Al4 Cu1 Ru1 in R-3m by PET-MAD-S 1.6 (machine-learned potential) => energy of formation -0.29 eV/atom
Ag4 Bi1 Sb1 Sr1 in R3m, Hg atom occupying an Ag lattice site (next to 9 Ag, 1 Bi, 3 Sb and 1 Sr), 1 of 16 replaced by LDA (remark: doubtful: it includes the strain energy of another functional's geometry) => substitution energy 0.25 eV
delta′-NbN in P63/mmc by PBE => density of states within about 0.2 eV of the Fermi level 0.199 states/eV per atom, mean Fermi velocity 4.698 10⁵ m/s
Ce1 Cu1 Sb2 (100) surface in P4/nmm, thickness t = 4.3 Å by PBEsol (remark: doubtful) => density of states within about 0.2 eV of the Fermi level 1.889 states/eV per atom